Calculated properties

We ran PBEsol on rescaled r2SCAN geometries on P$_\text{i}$ in Ta (tantalum metal) in Im$\bar{3}$m (P_PH$_3$ = P_H$_2$ = 1 bar, solid solution only, compounds not considered) (remark: not checked against measurements; beyond the dilute limit, so only a formal value) and found that its log10 of the solubility in P atoms per host atom (800 °C) is -0.8.